Simulation summary

compound & symmetry & functional & formation energy [eV/atom] \\
\hline
La$_{3}$GaN & Imma & r²SCAN+rVV10 & -0.98 \\
CaHCl$_{2}$ & C2/m & r²SCAN+rVV10 & -2.07 \\
Ta$_{5}$Rh & P4/mmm & r²SCAN & -0.21 \\
LaNi$_{2}$Cu$_{4}$ & I4/mmm & r²SCAN & -0.08 \\
Ag$_{6}$Zn$_{2}$In & C2/c & r²SCAN & 0.00 \\
ZrMn$_{6}$Fe$_{6}$ & Cm & r²SCAN & 0.02 \\
ordered Rb₀.₂₅K₀.₇₅TlBr₂ & R3̄m & r²SCAN+rVV10 & -1.45 \\
SrLaNiRuO$_{6}$ & Pc & r²SCAN+U & -2.40 \\
Ba$_{4}$PdIn & P2$_{1}$/m & r²SCAN & -0.39 \\
Sb$_{4}$As$_{3}$Se & Pm & r²SCAN+rVV10 & 0.01 \\
SrYAu2Ga2 & P-3m1 & r²SCAN & -0.82 \\
Sc$_{2}$CuAl$_{3}$ & Pmm2 & r²SCAN & -0.47 \\
C$_{6}$H$_{7}$BrN$_{2}$O$_{3}$Pb & P2$_{1}$/c & r²SCAN+rVV10 & -0.47 \\
MgRh6In5 & Cmmm & r²SCAN & -0.57 \\
C12H14CaN2O8 & C2/m & r²SCAN+rVV10 & -0.70 \\
Na2BaCeCl8 & P2/m & r²SCAN+rVV10 & -2.37 \\